DFT results

## Hf2TiS6, neutral S vacancy in a sheet, 36-atom cell, from the pure elements
r2SCAN+D3(BJ) results
remark: doubtful: it includes the strain energy of another functional's geometry
E_form: 2.89 eV

## orthorhombic MoNi2 in No. 63
SevenNet-0 (machine-learned potential) results
volume per atom: 12.4 Å3/atom

## Zr4C3P in P63/mmc, neutral H interstitial, 48-atom cell
r²SCAN results
maximum host-atom displacement: 0.051 angstrom

## cubic CrH6Sc2(111) slab in No. 225, 11.2 Å thick layer
r²SCAN results
ionization energy: 3.07 eV

## WTi7Si5Ge3 in Pm, neutral Si vacancy (site 2 of 5), 32-atom cell, from the pure elements
PET-OMat-S (machine-learned potential) results
E_form: 1.90 eV

## orthorhombic BNiTa(001) slab in No. 63, 7.6 Å thick layer
SG4 results
work function φ: 4.31 eV

## tetragonal BaMg2Si2Sr in No. 99, neutral Va(Si) center (site 1 of 2), 24 atoms/cell
r²SCAN results
mean density of states in a window of roughly ±0.4 eV centred on E_F: 0.342 states/eV per atom

## monoclinic ordered InSe0.75S0.25 in No. 10
PET-OMAD-S+D3(BJ) (machine-learned potential) results
volume per atom: 26.8 Å3/atom